Q: What does r2SCAN+rVV10 give for Na2LiSbCl6 (#146)?
A: The mean Bader charge (Na) is 0.88 e, the mean Bader charge (Li) is 0.92 e, the mean Bader charge (Sb) is 1.70 e and the mean Bader charge (Cl) is -0.73 e.

Task: estimate the r2SCAN+U result for Sr2NpZrO6 (#12).
Answer: mean Bader charge (Sr) 1.61 e, mean Bader charge (Np) 2.47 e, mean Bader charge (Zr) 2.65 e and mean Bader charge (O) -1.39 e

Q: What does r2SCAN+rVV10 give for Tl2LaNpSe4 (#10)?
A: The mean Bader charge (Tl) is 0.56 e, the mean Bader charge (La) is 1.82 e, the mean Bader charge (Np) is 1.78 e and the mean Bader charge (Se) is -1.18 e.

Task: estimate the r2SCAN meta-GGA result for Y2GeP (#63).
Answer: mean Bader charge (Y) 1.71 e, mean Bader charge (Ge) -1.44 e and mean Bader charge (P) -1.97 e

Q: What does r2SCAN+rVV10 give for Rb2Y2USe6 (#12)?
A: The mean Bader charge (Rb) is 0.81 e, the mean Bader charge (Y) is 1.97 e, the mean Bader charge (U) is 2.01 e and the mean Bader charge (Se) is -1.26 e.

Q: What does r2SCAN meta-GGA give for Mg5NiRh4 (P4/mmm)?
A: The mean Bader charge (Mg) is 1.58 e, the mean Bader charge (Ni) is -1.34 e and the mean Bader charge (Rh) is -1.64 e.

Q: What does r2SCAN+U+rVV10 give for FeCl2F2 (Cmmm)?
A: The mean Bader charge (Fe) is 1.98 e, the mean Bader charge (Cl) is -0.27 e and the mean Bader charge (F) is -0.72 e.

Q: What does r2SCAN meta-GGA give for Pa2Ru6P (#225)?
A: The mean Bader charge (Pa) is 1.60 e, the mean Bader charge (Ru) is -0.51 e and the mean Bader charge (P) is -0.17 e.

Task: estimate the r2SCAN meta-GGA result for ZrPdCuAl (#216).
Answer: mean Bader charge (Zr) 1.60 e, mean Bader charge (Pd) -1.78 e, mean Bader charge (Cu) -0.82 e and mean Bader charge (Al) 1.00 e

Task: estimate the r2SCAN meta-GGA result for TiRh5Zn2 (#139).
Answer: mean Bader charge (Ti) 1.58 e, mean Bader charge (Rh) -0.47 e and mean Bader charge (Zn) 0.39 e

Task: estimate the r2SCAN meta-GGA result for FeNi3 (#139).
Answer: mean Bader charge (Fe) 0.50 e and mean Bader charge (Ni) -0.17 e

Q: What does r2SCAN meta-GGA give for HfMnRuPt (#216)?
A: The mean Bader charge (Hf) is 1.77 e, the mean Bader charge (Mn) is 0.79 e, the mean Bader charge (Ru) is -0.93 e and the mean Bader charge (Pt) is -1.63 e.

Q: What does r2SCAN meta-GGA give for Sr3Ca12La (#123)?
A: The mean Bader charge (Sr) is 0.85 e, the mean Bader charge (Ca) is 0.01 e and the mean Bader charge (La) is -2.73 e.

Q: What does r2SCAN meta-GGA give for La2Ir3CuSi4 (P-4m2)?
A: The mean Bader charge (La) is 1.60 e, the mean Bader charge (Ir) is -1.84 e, the mean Bader charge (Cu) is -0.11 e and the mean Bader charge (Si) is 0.61 e.

Task: estimate the r2SCAN meta-GGA result for NbV4W (#216).
Answer: mean Bader charge (Nb) 0.70 e, mean Bader charge (V) 0.08 e and mean Bader charge (W) -1.01 e

Task: estimate the r2SCAN meta-GGA result for Na4(AsO4)(OH) (Pnma).
Answer: mean Bader charge (Na) 0.88 e, mean Bader charge (H) 0.51 e, mean Bader charge (As) 2.75 e and mean Bader charge (O) -1.36 e

Task: estimate the r2SCAN meta-GGA result for Li2CuH3 (#15).
Answer: mean Bader charge (Li) 0.88 e, mean Bader charge (Cu) 0.02 e and mean Bader charge (H) -0.60 e

Task: estimate the r2SCAN+rVV10 result for C26H32N2O13 (C2).
Answer: mean Bader charge (C) 0.50 e, mean Bader charge (H) 0.17 e, mean Bader charge (O) -1.21 e and mean Bader charge (N) -1.31 e

Task: estimate the r2SCAN meta-GGA result for Nb4GaB (#124).
Answer: mean Bader charge (Nb) 0.61 e, mean Bader charge (Ga) -0.95 e and mean Bader charge (B) -1.48 e

Q: What does r2SCAN+rVV10 give for Y3InS (Cmcm)?
A: The mean Bader charge (Y) is 1.36 e, the mean Bader charge (In) is -2.22 e and the mean Bader charge (S) is -1.86 e.

Q: What does r2SCAN meta-GGA give for TiNbPd (P4/nmm)?
A: The mean Bader charge (Ti) is 1.23 e, the mean Bader charge (Nb) is -0.26 e and the mean Bader charge (Pd) is -0.98 e.

Q: What does r2SCAN meta-GGA give for Sc2MgNi3 (#123)?
A: The mean Bader charge (Sc) is 1.48 e, the mean Bader charge (Mg) is 1.55 e and the mean Bader charge (Ni) is -1.50 e.

Q: What does r2SCAN+rVV10 give for ordered HgTe0.5Se0.5 (#115)?
A: The mean Bader charge (Hg) is 0.30 e, the mean Bader charge (Te) is -0.15 e and the mean Bader charge (Se) is -0.44 e.

Task: estimate the r2SCAN meta-GGA result for Mg8InGa2 (#12).
Answer: mean Bader charge (Mg) 1.32 e, mean Bader charge (In) -3.39 e and mean Bader charge (Ga) -3.58 e